formula; symmetry; system; functional; result
Y₃GaTe₂; Immm, No. 71; -; r2SCAN+rVV10; "mass density 5.82 g/cc; energy relative to the most stable decomposition products 18 meV per atom; atomization energy per atom 4.84 eV/atom; DOS at the Fermi level 0.25 per eV per atom"
Fe₅Si; P3̄m1, No. 164; -; r2SCAN; "elongation of the crystal's equilibrium form 1; Wulff shape flatness 1; Wulff-averaged surface energy 2.356 J m⁻²; E_f of a 5 nm nanoparticle 0.053 eV/atom; equilibrium crystal shape (ECS) sphericity Ψ 0.97"
WAl; P4/nmm; -; r2SCAN; mean atomic volume 15.3 Å³/atom
trirutile-type magnesium ditantalate; -; -; a search for hops corrected in HSE06 (with a learned potential, which alone relaxed some or all structures); HSE06 hydrogen interstitial migration energy for three-dimensional diffusion 0.969 eV
Hf₇TiO₁₆; P1, No. 1; no spin; r2SCAN0; formation enthalpy -3.80 eV/atom
Ta2WSn; P42/mmc; (211) surface; r2SCAN; γ_surf 2.29 J m⁻²
α-trimagnesium dinitride; -; -; r2SCAN; "position of the hole polaron level relative to the valence band edge 0.63 eV; energy gain upon hole self-trapping 0.12 eV"
GaCrO₃; R3̄, No. 148; -; HSE06; "calculated smallest direct gap 5.12 eV; calculated band gap with SOC 5.08 eV"
Sr3Ga2O6; P21; -; r2SCAN; mean atomic volume 17.4 Å³/atom
LiZn₂GaSe₄; I4̄2m, No. 121; -; r2SCAN+U, scaled to measurement; photoluminescence (PL) emission energy of divalent manganese from r2SCAN with a Hubbard U correction 2.13 eV
NbRu2Be; Fm-3m; (211) surface; r2SCAN; workfunction 4.21 eV
hafnium titanate (HfTiO₄); P2₁2₁2, No. 18; (101)-oriented surface; r2SCAN; γ_surf 1.24 J m⁻²